Computed values

1. Bi2Te2Se, sheet: PBE+D3 lowest optical phonon at the zone centre (negative if imaginary) 37.42 cm⁻¹
2. magnesium sulfide (space group F-43m, #216), -0.75% [111] uniaxial strain: DFT-r2SCAN energy relative to the unstrained cell 0.378 meV/atom, uniaxial stress, positive in tension -0.606 GPa
3. anti-K2NiF4-type Ca4P2O: DFT-PBEsol bulk modulus 66 GPa
4. Cu2InGaO4 (space group P-3m1), +1.2% uniaxial strain along [1-100]: DFT-PBEsol energy relative to the unstrained cell 0.651 meV/atom, uniaxial stress, positive in tension 1.600 GPa
5. MgZnSSe (space group P3m1, #156), +2% (0001) biaxial strain: DFT-PBE lattice constant a 4.114 Å, lattice constant c 6.550 Å, density 3.472 g/cm³, mean distance to the nearest neighbour 2.473 Å, shortest distance from S to its first shell of neighbours 2.469 Å, longest distance from S to its first shell of neighbours 2.471 Å
6. Zr2S3Se (space group P3m1, #156): PET-OMAD-S+D3(BJ) (machine-learned potential) bulk modulus 47 GPa
7. Li2H2SeO5 (space group P2_1, #4), -2.4% [001] uniaxial strain: DFT-PBEsol longest distance from H to its first shell of neighbours 0.996 Å, mean transverse strain 0.711 %
8. body-centered tetragonal zinc oxide: r2SCAN+D3(BJ) energy relative to the zinc blende structure 29.25 meV/atom
9. Ba2Sn (space group Pnma, #62), +4.5% [001] uniaxial strain: MACE-MPA-0 (machine-learned potential) volume 44.0 Å³ per atom
10. HfTaTe4, freestanding sheet, biaxial strain ε_∥ = +2%: DFT-PBE work function 4.51 eV
11. Li2TiMoO6 (space group R3, #146): PET-OMAD-S (machine-learned potential) elastic constant C44 41.09 GPa, Poisson's ratio (Hill average) 0.282, longitudinal speed of sound in a polycrystal 6.552 km/s, transverse speed of sound in a polycrystal 3.611 km/s, elastic Debye temperature 557.1 K
12. ZrSnSe4, freestanding sheet, biaxial strain ε_∥ = -1.6%: DFT-PBEsol density of states within about 0.2 eV of the Fermi level 0.193 states/eV per atom
13. Sc2CO (space group R-3m): DFT-PBEsol volume 11.7 Å³ per atom
14. MnCoAs4 (space group P2/m), +2% biaxial strain in the (001) plane, other dimensions held: SevenNet-0 (machine-learned potential) energy relative to the unstrained cell 11.34 meV/atom, mean in-plane stress, positive in tension 5.433 GPa
15. PbInNH2 (space group P-6m2): rev-vdW-DF2 calculated band gap 0.00 eV
16. GeSiO4 (space group P2_1, #4): DFT-PBEsol (remark: doubtful) mean distance to the nearest neighbour 1.678 Å, shortest distance from Ge to its first shell of neighbours 1.759 Å, longest distance from Ge to its first shell of neighbours 1.772 Å